Calculated properties

At the DFT-LDA level, AuCaO2 (#65) shows a N(E) within ~0.2 eV of EF of 0.050 states/eV per atom.
At the vdW-DF2 level, InAuAgBa2 (#44) (+2.4% uniaxial strain along [010]) (remark: doubtful: it relaxed to a cell whose proportions differ from the given one's by over 8%) shows a N(E) within ~0.2 eV of EF of 0.768 states/eV per atom, an elastic strain energy of 1.579 meV per atom and a uniaxial stress (tension positive) of 0.609 GPa.
According to LAK, Pt7Zr (#225) (+3% uniaxial strain along [111]) has a N(E) within ~0.2 eV of EF of 0.913 states/eV per atom.
At the GGA-PBEsol level, NiPt3MnFe (#99) (remark: not the ground state) shows a N(E) within ~0.2 eV of EF of 1.286 states/eV per atom, an electron spin polarization in an energy window around EF of 8.27 %, a largest on-site spin moment of 3.388 μB, a MCA energy (positive for easy-axis anisotropy) of 0.705 meV per atom, a volumetric magnetocrystalline anisotropy Kmc (positive for easy axis, negative for easy plane) of 8.441 MJ/m³ and an orbital magnetic moment of the most magnetic element of 0.051 μB.
At the MS-B86bl level, NiRuCo4 (#187) shows a N(E) within ~0.2 eV of EF of 0.786 states/eV per atom, an electron spin polarization in an energy window around EF of -37.27 % and a largest on-site spin moment of 1.840 μB.
According to DFT-LDA, AuBi (Pmma) has a N(E) within ~0.2 eV of EF of 0.487 states/eV per atom.
At the optB88-vdW level, FeLaSi (#129) (+3% biaxial strain in the (100) plane) shows a N(E) within ~0.2 eV of EF of 0.974 states/eV per atom, an elastic strain energy of 14.80 meV per atom and an average in-plane stress (tensile positive) of 3.659 GPa.
At the r2SCAN meta-GGA level, LaAuZnAs2 (P3m1) shows a N(E) within ~0.2 eV of EF of 0.047 states/eV per atom.
According to HSE12, ordered Zr0.8Ti0.2Mg (#123) (-1% biaxial strain in the (001) plane) has a N(E) within ~0.2 eV of EF of 0.323 states/eV per atom.
According to DFT-LDA, InPtU (#189) (+4.5% biaxial strain in the (10-10) plane) has a N(E) within ~0.2 eV of EF of 2.313 states/eV per atom, an electron spin polarization in an energy window around EF of 72.34 %, a largest on-site spin moment of 1.885 μB, an elastic strain energy of 39.76 meV per atom and an average in-plane stress (tensile positive) of 5.955 GPa.
According to HSE06 hybrid DFT, Ni2RhMo7 (#156) has a N(E) within ~0.2 eV of EF of 0.729 states/eV per atom.
According to OFR2, SnCu2O4 (#12) (on the lattice of Cd2SnO4) has a N(E) within ~0.2 eV of EF of 0.901 states/eV per atom.
At the r2SCAN meta-GGA level, BaGe2 (P6/mmm) shows a N(E) within ~0.2 eV of EF of 0.494 states/eV per atom, a mean Fermi velocity ⟨vF⟩ of 5.404 10⁵ m/s and a ΔE relative to I41/amd of 45.42 meV per atom.
According to HSE06 hybrid DFT, Ni2MnCo3Fe2 (#65) (remark: not the ground state) has a N(E) within ~0.2 eV of EF of 0.325 states/eV per atom, an electron spin polarization in an energy window around EF of -36.81 % and a largest on-site spin moment of 3.650 μB.
At the DFT-LDA level, ordered AgSbSe0.5S2.5 (#8) shows a N(E) within ~0.2 eV of EF of 0.485 states/eV per atom.
At the GGA-PBEsol level, FeRu2V5 (#139) shows a N(E) within ~0.2 eV of EF of 0.857 states/eV per atom.
At the GGA-PBEsol level, RhCdTe (#216) shows a N(E) within ~0.2 eV of EF of 0.555 states/eV per atom, a mean Fermi velocity ⟨vF⟩ of 5.613 10⁵ m/s, a shear modulus (VRH average) of 20.73 GPa, a Hill-averaged Young's modulus of 58.47 GPa, a stiffness matrix element C11 of 145.0 GPa and a stiffness matrix element C12 of 90.80 GPa.
According to r2SCAN meta-GGA, Pd2S (#194) has a N(E) within ~0.2 eV of EF of 0.555 states/eV per atom.
At the GGA-PBEsol level, Nb2Si2CGe3 (#35) (on the lattice of Pb2Si2CGe3) shows a N(E) within ~0.2 eV of EF of 0.884 states/eV per atom.
At the GGA-PBEsol level, PrCO (C2/m) (on the lattice of LaCO) shows a N(E) within ~0.2 eV of EF of 2.005 states/eV per atom, an electron spin polarization in an energy window around EF of 100 % and a largest on-site spin moment of 1.870 μB.
At the r2SCAN meta-GGA level, Ir3LaB (#221) shows a N(E) within ~0.2 eV of EF of 0.516 states/eV per atom.
According to GGA-PBEsol, Ca2CuGe2 (C2/m) (+1% uniaxial strain along [100], other dimensions held) has a N(E) within ~0.2 eV of EF of 0.321 states/eV per atom, an elastic strain energy of 0.555 meV per atom and a uniaxial stress (tension positive) of 1.074 GPa.
According to OFR2, Ga3NiCo2 (#123) (-1.5% biaxial strain in the (001) plane, other dimensions held) has a N(E) within ~0.2 eV of EF of 0.438 states/eV per atom, an elastic strain energy of 8.049 meV per atom and an average in-plane stress (tensile positive) of -6.631 GPa.
At the MS1 level, FeAlPb (I4mm) shows a N(E) within ~0.2 eV of EF of 0.933 states/eV per atom, a mean Fermi velocity ⟨vF⟩ of 2.853 10⁵ m/s, an electron spin polarization in an energy window around EF of -63.25 % and a largest on-site spin moment of 2.391 μB.